Simulation summary

Q: What does DFT (LDA) give for orthorhombic HgGe₂SnS₄ (No. 65)?
A: The DOS within ~0.2 eV of E_F is 0.172 states/eV per atom.